Calculated properties

1. Ba2Pd4SnSb3 (space group P-4m2), neutral Sb vacancy (5-fold site), 30-atom cell: rev-vdW-DF2 density of states within about 0.4 eV of the Fermi level 0.478 states/eV per atom
2. La5Pb2O12 (space group C2/m): GGA-PBEsol density of states within about 0.4 eV of the Fermi level 0.918 states/eV per atom, shear modulus (Hill average) 43.28 GPa, Young's modulus (Hill average) 116.2 GPa, Poisson's ratio (Hill average) 0.342, longitudinal speed of sound in a polycrystal 5.065 km/s, transverse speed of sound in a polycrystal 2.479 km/s
3. HfV6Ge6 (space group P6/mmm), Mo incorporated on the vanadium sublattice, 1 of 18 replaced: GGA-PBEsol (remark: doubtful) substitution energy 0.6 eV
4. Hf4Ni7PdSn4 (space group P-43m): HSE06 hybrid DFT volume 15 Å³ per atom
5. HfNiSi2 (space group P4/nmm): GGA-PBEsol computed band gap 0.0 eV
6. (0 0 1)-oriented SrOsO3 surface (space group C2/m), slab thickness = 8.2 Å: r2SCAN+rVV10 surface energy 1.1 J/m²
7. SrHfP2 (space group R3m): GGA-PBEsol (remark: without LO-TO splitting) highest zone-center phonon frequency 329 cm⁻¹
8. CdHgZn2Te2Se2 (space group Pm): GGA-PBEsol volume 28 Å³ per atom
9. BaIrNiZn (space group R3m), Au incorporated on the Zn sublattice, 1 of 8 replaced: r2SCAN meta-GGA lattice constant a 4.296 Å, lattice constant c 16.50 Å, mean distance from the doped site to its 6 nearest neighbours 2.614 Å, change in volume per atom 0.679 %
10. Mg3Pt4Zn (space group C2/m): r2SCAN meta-GGA density of states within about 0.4 eV of the Fermi level 0.232 states/eV per atom
11. (1 0 0)-oriented PtPb2 surface (space group I4/mcm), slab thickness = 13.9 Å: HISS+SOC work function 3.8 eV
12. LaY3Hf3ZrO14 (space group R-3m): SevenNet-0 (machine-learned potential) volume 14 Å³ per atom
13. PuOF (space group P4/nmm), N incorporated on the O sublattice, 1 of 8 replaced: LDA+U (remark: doubtful) density of states within about 0.4 eV of the Fermi level 0.233 states/eV per atom, spin polarisation near the Fermi level 100 %
14. LuVO4 (space group C2/c), Sc incorporated on the Lu sublattice, 1 of 4 replaced: GGA-PBEsol (remark: doubtful: it relaxed to a cell whose proportions differ from the given one's by over 8%) substitution energy 0.6 eV
15. Ca2Ir4NiP3 (space group P-4m2): r2SCAN meta-GGA lattice constant a 4.065 Å, lattice constant c 9.640 Å
16. Rb2ZrBr5Cl (space group I4mm): GGA-PBEsol mean electronic relative permittivity 3.563, long-wavelength refractive index (mean over directions) 1.888, birefringence (extraordinary less ordinary index) -0.034
17. LaRu2In2B (space group P4/mmm), P incorporated on the B sublattice, 1 of 4 replaced: DFT-LDA density of states within about 0.4 eV of the Fermi level 0.501 states/eV per atom
18. Ca3PbH2 (space group Cmcm), (110) surface, 6.9 Å film: DFT-LDA (remark: doubtful: it includes the strain energy of another functional's geometry) surface energy 0.9 J/m²
19. TiNiCuZn (space group F-43m), Fe incorporated on the Cu sublattice, 1 of 8 replaced: r2SCAN meta-GGA substitution energy 0.1 eV
20. (10-10)-oriented Cd5ZnS2Se4 surface (space group P31m), slab thickness = 12.6 Å: HSE06 hybrid DFT computed smallest direct gap 2.393 eV
21. SrAuAs (space group P6_3/mmc), neutral As monovacancy, 24-atom host supercell: HSE06 hybrid DFT (remark: doubtful: the moment doesn't fit the electron count, so bands are partly filled on this k-mesh) computed gap between filled and empty levels 0.000 eV, net spin moment of the cell 0.752 μB, largest spin moment on one atom 0.033 μB
22. Cu4Ge (space group P4/nbm): r2SCAN meta-GGA volume 13 Å³ per atom
23. Sn2Ge3S2Se3 (space group Cm), Pb substituting for Ge (site 1 of 3), 1 in 9: vdW-DF-C09 (remark: doubtful: it includes the strain energy of another functional's geometry) substitution energy -0.4 eV
24. (0 0 1)-oriented Mn3P surface (space group Cmcm), slab thickness = 3.4 Å: r2SCAN+rVV10 (remark: not the ground state) work function 3.8 eV